| Crystal | System | Method | Remark | Result |
|---|---|---|---|---|
| a-InGaZnO₄ obtained at a quenching rate of 270 K ps⁻¹ | Ga atom (bonded to 4 O; 3.78 Å from the defect) at an O vacancy holding one H (charge +1; as H on metal; the missing O was bonded to 2 In and 1 Ga; nearest metals Ga at 1.9 Å, In at 2.1 Å, In at 2.5 Å, Ga at 3.5 Å and In at 3.5 Å) | DFT (r2SCAN) | such values missed their lab check; a learned potential made the glass | ⁷¹Ga quadrupole coupling C_Q (eQV_zz/h) 23.6 MHz; quadrupolar asymmetry parameter ηQ 0.56 |
| amorphous Ga2O3 | Ga atom (bonded to 4 O; 3.76 Å from the defect) at an O vacancy holding one H (charge +1; as H on metal; the missing O was bonded to 3 Ga; nearest metals Ga at 1.7 Å, Ga at 1.8 Å, Ga at 2.4 Å, Ga at 3.0 Å and Ga at 3.1 Å) | LAK on r2SCAN geometries | such values missed their lab check; a learned potential made the glass; includes a lasting rearrangement of the glass | ⁷¹Ga quadrupole coupling C_Q (eQV_zz/h) 18.4 MHz |